formula & symmetry & case & functional & remark & result \\
\hline
Al2 B1 In1 N4 & Pm & - & PBE & - & hole mass (harmonic mean over directions) 0.729 m_e \\
ordered SnHf₀.₅Zr₀.₅O₃ & P4/mmm & - & AM05 & doubtful & hole mass (harmonic mean over directions) 0.391 m_e \\
Ag1 Al5 Se8 & F-43m & (001) biaxial strain, ε = -1.5% & PBE & - & hole mass (harmonic mean over directions) 0.707 m_e; energy relative to the unstrained cell 1.557 meV/atom; mean in-plane stress, positive in tension -0.748 GPa \\
ordered K₀.₅Li₀.₅BiO₃ & R32 & - & AM05 & doubtful: the gap is so narrow that the bands may be inverted & hole mass (harmonic mean over directions) 3.048 m_e \\